Computed values

[DD-PBE0 on HSE06 geometries] beta-trisilicon tetranitride, gold-for-silicon substitution (Au(Si)), charge 0, spin 1/2, about C1 symmetry, nucleus: N with 2 Si at 1.73 to 1.74 Å and 1 Au at 2.05 Å, 3.05 Å from the atom with the most spin (remark: the ground state is unsure): ¹⁴N Fermi contact hyperfine constant = 13.0 MHz, ¹⁴N dipolar HFCC A_dip (A∥ = A_iso + 2A_dip) = 6.79 MHz, site spin magnetisation (Voronoi-cell integration) = 0.106 electrons